First-principles data

Ir(CH3NC(CH3)NCH2)(CO)2 adsorbed on Ir(111) precovered with 6.2 CN per nm², simulation cell of 1.61 nm² in the surface plane | rev-vdW-DF2 (remark: the layer rearranges into a higher form than its reference, and a lower one may exist; the search may have missed a lower arrangement of the layer) | r$_{max}$(Ir–C), adsorbate-internal bonds: 1.87 angstrom | r$_{max}$(C–O), adsorbate-internal bonds: 1.15 angstrom